Simulation summary

| crystal | symmetry | functional | result | expt. |
|---|---|---|---|---|
| thallium bismuth disulfide (TlBiS2) | No. 166 | HSE06+D3 | calculated E_g^dir 0.74 eV; D_calc 7.67 g/cm3 | band gap = 0.4 eV |
| IrP2 | P21/c | hybrid DFT (HSE06) | calculated E_g^dir 2.14 eV | - |
| body-centered cubic trisilver phosphate | - | DFT (PBE) | calculated E_g^dir 0.28 eV | - |
| Na3AgCu2O6 | Pmmm | hybrid DFT (HSE06) | calculated E_g^dir 2.03 eV | - |
| TlAgI2 | No. 140 | hybrid DFT (HSE06) | calculated E_g^dir 2.17 eV | - |
| La2O3Te | No. 71 | hybrid DFT (HSE06) | calculated E_g^dir 1.81 eV | - |
| Bi2Te2BrCl | No. 6 | hybrid DFT (HSE06) | calculated E_g^dir 1.82 eV | - |
| BaSc2S4 | No. 63 | hybrid DFT (HSE06) | calculated E_g^dir 2.10 eV | - |
| Ba2CuMoO6 | No. 139 | hybrid DFT (HSE06) | calculated E_g^dir 3.16 eV; D_calc 6.61 g/cm3 | - |
| Li2BaAs2 | No. 139 | hybrid DFT (HSE06) | calculated E_g^dir 1.05 eV | - |
| CsCrSnCl6 | No. 216 | r2SCAN+U | calculated E_g^dir 1.70 eV | - |
| SiH2S | No. 12 | r2SCAN+D4 | calculated E_g^dir 3.91 eV | - |